compound & symmetry & case & method & remark & result \\
\hline
SiBr4 adsorbed on Si-terminated HfSi(210) (axes b < c < a) & - & - & rev-vdW-DF2 & - & vibrational zero-point energy change accompanying adsorption 0.01 eV; Bader net charge Q_ads -0.22 e; change in work function due to adsorption of one adsorbate per 1.07 nm² -0.31 eV; harmonic ν_max of the adsorbate 457 cm^-1 \\
PH₂ on Mo/N-terminated β-Mo₂N(001) & - & - & rev-vdW-DF2 & some starts fell apart, so it may be short-lived & Bader net charge Q_ads -0.37 e; change in work function due to adsorption of one adsorbate per 1.08 nm² -0.02 eV; harmonic ν_max of the adsorbate 2305 cm^-1 \\
gallium-doped wurtzite Al₀.₈₃Sc₀.₁₇N (16.7% of cation sites) & - & stress-free, one quasi-random Al32Sc8Ga8N48 cell & HSE06 hybrid DFT & not checked against measurements & lattice constant a 3.191 Å; c-axis length 5.046 Å \\
elementary step CH₃N(CH₃)CH₂C(CH₂)O* + O* → CH₃N(CH₂)CH₂C(CH₂)O* + OH* on Cu(111) & - & - & rev-vdW-DF2 & - & C-H bond length in the transition state (breaking bond) 1.44 Å; H···O distance in the TS geometry (bond making) 1.22 Å; imaginary frequency of the transition state (magnitude, rigid slab) 1413 cm^-1; net charge on the adsorbate at the saddle point (Bader partitioning) -1.42 e; zero-point energy contribution to the forward activation barrier -0.16 eV \\
monoclinic HfO2 & P21/c & S on O's site next to Sr on Hf's site, charge +4, at a 3-fold site of O, C1 symmetry, local vibrational mode: the 2nd highest of 3, mainly a stretch of O-S & RPBE at r2SCAN's lattice & its lab check passed, but had no case like this & harmonic wavenumber ν̃ 867 cm^-1 \\
CO₂* on Si-terminated t-MoSi₂(112) & - & - & rev-vdW-DF2 & - & vibrational zero-point energy change accompanying adsorption 0 eV; Bader net charge Q_ads -1.46 e; change in work function due to adsorption of one adsorbate per 1.24 nm² 0.28 eV; harmonic ν_max of the adsorbate 1294 cm^-1 \\
a-SiO₂ slab with 4.1 surface OH per nm² & - & reaction O-H* + Ru(dmbd)(CO)3 → O-Ru(CO)3(dmbd·H)* (Ru(dmbd)(CO)3 = tricarbonyl(2,3-dimethylbutadiene)ruthenium) at a full inhibitor layer of butylphosphonic acid (bound by BuPO3H2 + OH* → PC4H10O3* + H2O; 3.4 per nm²), less one molecule per cell,, 1.45 nm² cell & optB88-vdW//r2SCAN+rVV10 & not checked against measurements; an unconfirmed saddle; one patch of a glass that a learned potential made; the slab has a lower form & transition-state energy relative to the separated reactants 0.76 eV; ETS − EIS, with the adsorbed state as initial state (IS) 1.92 eV \\
zincite (zinc monoxide) & - & copper–vacancy defect pair (Cu_Zn–Vac_O), charge +2, spin 1/2, about Cs symmetry, nucleus: Cu with 3 O at 1.85 to 1.89 Å, part of the defect and with the most spin & HSE06 hybrid DFT & transition-metal guests' couplings missed their lab check; the orbital term is left out, and may be large & dipolar ⁶³Cu hyperfine coupling A_dip (A∥ = A_iso + 2A_dip) -273 MHz \\
the reaction H2* → 2 H* on Si-terminated CoSi2(111) & - & - & optB88-vdW//rev-vdW-DF2 & the same calculation in rev-vdW-DF2 missed its lab check; the saddle is mainly another motion than the bond's breaking & barrier height from the adsorbed reactant to the transition state 0.62 eV; Ea,app (from the gas-phase reactant) 0.55 eV \\
thermal ALD recipe for NiSi with the nickel precursor [Ni(Cp)(NO)] dosed before the co-reactant Si₃H₈ on (111)-oriented, Ni/Si-terminated NiSi & - & doses: 10 Pa for 2 s then 100 Pa for 10 s, with 5 s purges & a mean-field microkinetic model on rev-vdW-DF2 (worse than guessing on published processes) & this model missed its lab check; the model has no sink for the precursor's carbon, so any that stays limits growth; saturation is unsure, as dense layers rebuild the surface; no growth of NiSi, with solid SiO2 favoured; that may be false, as this functional puts deposition too far uphill; not yet steady & net number of Ni atoms deposited per unit area per cycle at 300 °C 0.0088 atoms/nm²; net number of Si atoms deposited per unit area per cycle at 300 °C 0.018 atoms/nm² \\
gas-phase reaction MoCl4(NMe2) → MoCl3(NMe2) + Cl & - & - & PBE0-D3(BJ) & - & bond dissociation enthalpy, ΔH_298 227.9 kJ/mol; ΔrS(298 K, 1 bar) 133 J/(mol K) \\
the reaction Rh(Me-amd)(CO)2(g) + 2 NH3(g) → Rh(s) + 4 HCN(g) + 2 CO(g) + 11/2 H2(g) & - & Me-amd: N,N'-dimethylacetamidinate & rev-vdW-DF2 & this method missed its lab check, putting depositions too far uphill & ΔE_elec of reaction 9.19 eV; free energy change of the reaction at 200 °C, 1 bar of each gas 2.23 eV; free energy change of the reaction at 300 °C, 1 bar of each gas 1.10 eV; free energy change of the reaction at 400 °C, 1 bar of each gas -0.05 eV \\
gaseous IrI(CO)2 & - & name: dicarbonyliodoiridium & ωB97M-V without VV10//ωB97X-D3(BJ) & - & permanent dipole moment (PDM) 0.90 D \\
a-In–Ga–Zn–O with cation ratio In:Ga:Zn = 5:1:3 & - & O atom (bonded to 1 Ga and 2 Zn; 3.22 Å from the defect) at an O vacancy (charge +2; the missing O was bonded to 1 Ga and 2 Zn; nearest metals Zn at 2.4 Å, Zn at 2.5 Å, Ga at 2.7 Å, In at 2.9 Å and Ga at 3.4 Å) & r2SCAN meta-GGA & not checked against measurements; a learned potential made the glass; without the cell's charged background, about 0.2 eV higher per unit of positive charge; with the core hole its sign may differ & initial-state chemical shift of the O 1s binding energy from its mean in the defect-free film 0.35 eV; initial-state O 1s core-level binding energy shift relative to the same atom in the defect-free structure 0.36 eV \\
diamond cubic Si & Fd-3m & C on Si's site next to interstitial F, charge 0, spin 1/2, about Cs symmetry, nucleus: Si with 4 Si at 2.33 to 2.36 Å, 3.47 Å from the atom with the most spin, mean of 2 alike & HSE06 hybrid DFT & this charge is never the stable one; probably depends on the cell's size; the isotropic part lacks core polarization & ²⁹Si HFC Axx (principal value of smallest magnitude) -19.5 MHz; intermediate-magnitude principal value of the ²⁹Si hyperfine tensor -20.1 MHz; largest-magnitude principal value of the ²⁹Si hyperfine tensor -20.8 MHz \\
oxygen vacancy in amorphous InGaZnO₄ & - & mean over 3 sites with 2 In + 1 Ga around the O site & HSE06 hybrid DFT & a learned potential made the glass; not checked against measurements; the RPA puts such levels lower in energy; some of its traps are shallow in r2SCAN, and may ionise in a larger cell & (2+/0) level's depth below the conduction band minimum 0.03 eV; (+2/0) charge transition level below the conduction band minimum, after any downhill hop in each charge state -0.17 eV \\
H-terminated Ge(100)-(2×1) with one H per dimer atom & - & reaction Ge-H* + HfCl4 → Ge-HfCl3* + HCl (ligand exchange on a hydrogen-ended surface), 1.28 nm² cell & transition-state theory on r2SCAN+rVV10 & not checked against measurements; the products lie above the transition state & log10 of the rate coefficient in s⁻¹ for crossing the barrier out of the adsorbed state at 300 °C 0.4; log10 of the rate coefficient in s⁻¹ for crossing the barrier out of the adsorbed state at 400 °C 2.3 \\
H scission step SiH₃OC(CH₃)(CHC(CH₃)(O))* → SiH₂OC(CH₃)(CHC(CH₃)(O))* + H* on the Co/Si termination of CoSi(100) & - & - & r2SCAN+rVV10//rev-vdW-DF2 & the same calculation in rev-vdW-DF2 missed its lab check; it probably has a faster way to split; the slab's lower magnetic state isn't used & Ea,app (from the gas-phase reactant) -3.08 eV \\
In-Zn-O in the amorphous phase (In:Zn at. ratio 1:2) & - & O atom (bonded to 1 In and 3 Zn; 2.66 Å from the defect) at an O vacancy holding two H (charge 0; as two H on metals; the missing O was bonded to 2 In and 2 Zn; nearest metals Zn at 1.9 Å, In at 2.1 Å, In at 2.2 Å, Zn at 3.0 Å and Zn at 3.3 Å) & r2SCAN meta-GGA & not checked against measurements; a learned potential made the glass; with the core hole its sign may differ & initial-state chemical shift of the O 1s binding energy from its mean in the defect-free film -0.34 eV; initial-state O 1s core-level binding energy shift relative to the same atom in the defect-free structure -0.30 eV \\
C₇H₆O₂(aq) ⇌ H⁺(aq) + C₇H₅O₂⁻(aq) & - & ligand, in any protonation state: benzoate & ωB97M-V/SMD//B3LYP-D4 with 12 explicit outer waters & the method's mean absolute error on like measurements is 1.1 log units & acid ionization constant (pK_a) at 25 °C 3.9; standard free energy of reaction (ΔG°_r, 25 °C) 22.2 kJ/mol \\
the gas-phase dissociative ionization e⁻ + ZnMe(StBu) → ZnMe + StBu⁺ (rearranged) + 2 e⁻ & - & - & B2GP-PLYP-D3(BJ)//ωB97X-D3(BJ) & not checked against measurements & Eth (thermochemical, 0 K) 9.82 eV \\
strontium- and silicon-codoped wurtzite GaN, with 4.17% and 4.17% of cation sites occupied, respectively & - & stress-free, one quasi-random Ga44Sr2Si2N48 cell & DFT (PBEsol) & not checked against measurements & static dielectric constant perpendicular to c at fixed strain 10.50; κ33 (static, fixed strain) 11.64 \\
In₂O₃ with an amorphous structure & - & O atom (bonded to 3 In; 3.37 Å from the defect) at an O vacancy holding two H (charge +2; as one H on metal and a hydroxyl; the missing O was bonded to 4 In; nearest metals In at 2.0 Å, In at 2.3 Å, In at 2.4 Å, In at 3.0 Å and In at 3.7 Å) & HSE06 on r2SCAN geometries & such values missed their lab check; a learned potential made the glass & ¹⁷O C_Q 3.43 MHz \\
reaction Ru(Me-amd)* + O* → Ru(CH3NC(CH3)NCH2)* + OH* on Ru(10-15) & - & Me-amd: N,N'-dimethylacetamidinate & r2SCAN+rVV10//rev-vdW-DF2 & this method puts whole depositions too far uphill & ΔrE for separately adsorbed species 0.12 eV \\